Simulation summary

At the r2SCAN meta-GGA level, ordered Ge0.125Si0.875O2 [#152] shows an E_form of -2.86 eV per atom.